With r2SCAN+rVV10, we obtain for the reaction O-SnMe(NMe2)2* + O3 → O-Sn(NMe2)2(OOOMe)* (oxidant's insertion; following O-H* + SnMe(NMe2)3 → O-SnMe(NMe2)2* + HNMe2; the grafted Sn is bonded to one O of the surface) on OH-terminated α-cristobalite SiO2(101), 4.9 single SiOH/nm² (1.63 nm² cell) (remark: not checked against measurements; the surface has already gained unpaired spins) an adsorption energy before reaction (negative if bound) of -1.26 eV.
With r2SCAN+rVV10, we obtain for the etch step (*Si)3SiCl + F(g) → Si-F-Si, with the radical bridging the two atoms whose bond has parted (F• breaking the Si-Si back bond) on Si(111) capped by a monolayer of Cl, one on each topmost Si (1.15 nm² cell) (remark: not checked against measurements; the gas has taken charge in one state, which semilocal DFT tends to put too low) an adsorption energy before reaction (negative if bound) of -0.50 eV.
Calculations on the reaction N-SiHCl2* + H → N-SiCl2* + H2 (hydrogen abstraction by a radical; following N-H* + SiHCl3 → N-SiHCl2* + HCl; the grafted Si is bonded to one NH of the surface) on β-Si3N4(0001) with NH2 at 6.0 × 10¹⁴ cm⁻² and NH at 6.0 × 10¹⁴ cm⁻² (1.50 nm² cell) with r2SCAN+rVV10 (remark: not checked against measurements; no other adsorption site was searched) yield an adsorption energy before reaction (negative if bound) of -0.11 eV.
Calculations on the ligand transfer Cl* + Hdmae → dmae* + HCl (dmae = 2-dimethylaminoethoxide), which hands dmae to a top Hf atom (originally bonded to 4 O and 3 Cl) on chlorinated m-HfO2(-111) with 9.2 Cl/nm² (1.31 nm² cell) with HSE06-D3(BJ)//r2SCAN+rVV10 (remark: not checked against measurements; includes the strain of a crowded layer) yield an adsorption energy before reaction (negative if bound) of -0.75 eV.
Calculations on the reaction Si2H6(g) → SiH3* + SiH3* (dissociative adsorption; SiH3 goes to the C atom and SiH3 to the Si atom) at an atom of a step's edge and the lower terrace's nearest (bare Si and bare C) on otherwise H-covered 4H-SiC(000-1) with bilayer steps (2.62 nm² cell) with HSE06-D3(BJ)//r2SCAN+rVV10 (remark: not checked against measurements) yield an adsorption energy before reaction (negative if bound) of -0.41 eV and a reaction energy (from the separated reactants to the product) of -3.01 eV.
Calculations on the etch step (*Ge)GeI3 + I(g) → *Ge• + GeI4(g) (I• breaking the last Ge-Ge back bond) on Ge(111) capped by a monolayer of H, one on each topmost Ge (1.25 nm² cell) with RPBE//r2SCAN+rVV10 (remark: not checked against measurements; without the halogen atom's spin-orbit coupling) yield an adsorption energy before reaction (negative if bound) of -0.20 eV and a reaction energy (from the separated reactants to the separated products, at the best site found) of -0.86 eV.
Calculations on the ligand transfer F* + Al(CH3)3 → CH3* + AlF(CH3)2, which hands CH3 to a top Hf atom (originally bonded to 6 F) on amorphous HfOF2 (1.39 nm² cell) with r2SCAN+rVV10 (remark: not checked against measurements; one site of one small amorphous model) yield an adsorption energy before reaction (negative if bound) of -1.47 eV, a reaction energy (from the separated reactants to the separated products) of 0.23 eV, a reaction energy (from the separated reactants to the adsorbed products, before desorption) of -1.81 eV and a desorption energy of the gaseous product of 2.04 eV.
With ωB97M-V//r2SCAN+rVV10, we obtain for the reaction Zn(C2H5)2(g) + H* → ZnC2H5* + C2H6(g) (exchange with a surface group; the molecule's C atom bonds to the surface group's H atom, and the rest of the molecule stays on the surface) at a surface N atom on H-terminated GaN(000-1) (H on three top atoms in four, 1.05 nm² cell) (remark: not checked against measurements) an adsorption energy before reaction (negative if bound) of -1.31 eV, a reaction energy (from the separated reactants to the separated products) of -0.88 eV, a reaction energy (from the separated reactants to the adsorbed products, before desorption) of -1.20 eV and a desorption energy of the gaseous product of 0.32 eV.
Calculations on the reaction O-H* + InCl3 → O-InCl2* + HCl (first ligand exchange) on hydroxylated β-Ga2O3(010), with 5.8 terminal OH and 5.8 bridging OH per nm² (1.37 nm² cell) with ωB97M-V//r2SCAN+rVV10 (remark: not checked against measurements; a more strongly bound state lies off this path) yield an adsorption energy before reaction (negative if bound) of -2.25 eV.
Calculations on the reaction CBr4(g) → CBr3* + Br* (dissociative adsorption; CBr3 goes to the P atom and Br to the In atom) at two bonded surface atoms (bare In and bare P) on clean (2×2)-reconstructed InP(111)A surface (1.80 nm² cell) with RPBE//r2SCAN+rVV10 (remark: not checked against measurements) yield an adsorption energy before reaction (negative if bound) of 0.23 eV and a reaction energy (from the separated reactants to the product) of -0.05 eV.
With RPBE//r2SCAN+rVV10, we obtain for the etch step *Sn + *OH + HF(g) → *Sn-F + H2O(g) (HF turning OH into H2O) on hydroxylated rutile SnO2(110), with 4.7 terminal OH and 4.7 bridging OH per nm² (1.29 nm² cell) (remark: not checked against measurements; sensitive to the slab's thickness) an adsorption energy before reaction (negative if bound) of -0.33 eV, a reaction energy (from the separated reactants to the separated products) of -0.31 eV and a reaction energy (from the separated reactants to the separated products, at the best site found) of -0.31 eV.
With rev-vdW-DF2//r2SCAN+rVV10, we obtain for the ligand transfer F* + ZrCl4 → Cl* + ZrFCl3, which hands Cl to a top Zn atom (originally bonded to 4 F and 1 O) on surface-fluorinated wurtzite ZnO(10-10), θ(F) = 11.9 nm⁻² (1.34 nm² cell) (remark: not checked against measurements; other bonds change too; the surface is metastable, as it has a lower form) an adsorption energy before reaction (negative if bound) of -1.69 eV.
Calculations on the reaction O-H* + SiH(NMe2)3 → O-SiH(NMe2)2* + HNMe2 (first ligand exchange) on chlorinated α-Al2O3(0001), with 5.1 terminal Cl and 5.1 bridging OH per nm² (1.37 nm² cell) with rev-vdW-DF2//r2SCAN+rVV10 (remark: not checked against measurements) yield an adsorption energy before reaction (negative if bound) of -0.40 eV, a reaction energy (from the separated reactants to the separated products) of 1.07 eV, a reaction energy (from the separated reactants to the separated products, at the best site found) of -0.03 eV, a reaction energy (from the separated reactants to the adsorbed products, before desorption) of 0.68 eV and a desorption energy of the gaseous product of 0.39 eV.
With rev-vdW-DF2//r2SCAN+rVV10, we obtain for the ligand transfer O* + CF4 → O-CF3* + F*, which hands F to a top Mg atom (originally bonded to 5 O) on clean MgO(100) surface (1.41 nm² cell) (remark: not checked against measurements) an adsorption energy before reaction (negative if bound) of -0.16 eV and a reaction energy (from the separated reactants to the product) of -0.47 eV.
With RPBE//r2SCAN+rVV10, we obtain for the ligand transfer F* + BCl3 → Cl* + BFCl2, which hands Cl to a top Al atom (originally bonded to 3 N and 3 F) on AlN (0001) slab carrying 0.75 F per top Al (1.33 nm² cell) (remark: not checked against measurements; the polar slab has an unscreened field) an adsorption energy before reaction (negative if bound) of -0.71 eV, a reaction energy (from the separated reactants to the separated products) of -0.36 eV, a reaction energy (from the separated reactants to the adsorbed products, before desorption) of -0.68 eV and a desorption energy of the gaseous product of 0.32 eV.
Calculations on the etch step (*GeH)(*Si)2Si(OH) + H2O(g) → (*Si)2Si(OH)2 + *GeH2 (H2O breaking the Si-Ge dimer bond) on Si0.5Ge0.5(100), with OH on each dimer's Si and H on its Ge, on alternate sides of the row (at a site where one Si atom starts bonded to O at 1.66, Si at 2.35, Si at 2.37, Ge at 2.47 Å, 1.22 nm² cell) with ωB97M-V//r2SCAN+rVV10 (remark: not checked against measurements; one random arrangement of the alloy) yield an adsorption energy before reaction (negative if bound) of -0.61 eV and a reaction energy (from the separated reactants to the product) of -1.13 eV.
With rev-vdW-DF2//r2SCAN+rVV10, we obtain for the reaction H2(g) + Cl* → H* + HCl(g) (exchange with a surface group; the molecule's H atom bonds to the surface group's Cl atom, and the rest of the molecule stays on the surface) at a surface Al atom on otherwise clean AlAs(110) surface (a neighbouring As bears H, 1.36 nm² cell) (remark: not checked against measurements) an adsorption energy before reaction (negative if bound) of -0.10 eV and a reaction energy (from the separated reactants to the separated products) of 1.52 eV.
Calculations on the etch step Br2(g) → Br (on 1 O) + Br (on 1 Zr) (Br2 breaking its Br-Br bond) on bare (-111)-oriented monoclinic ZrO2 surface (1.33 nm² cell) with r2SCAN+rVV10 (remark: not checked against measurements) yield an adsorption energy before reaction (negative if bound) of -0.86 eV and a reaction energy (from the separated reactants to the product) of -0.70 eV.
With rev-vdW-DF2//r2SCAN+rVV10, we obtain for the reaction NH3(g) → NH2* + H* (dissociative adsorption) at two neighbouring top atoms (bare C and bare C) on otherwise H-covered diamond(111) (0.88 nm² cell) (remark: not checked against measurements; a structure isn't fully relaxed; its electronic state is in doubt) an adsorption energy before reaction (negative if bound) of -0.24 eV and a reaction energy (from the separated reactants to the product) of -3.35 eV.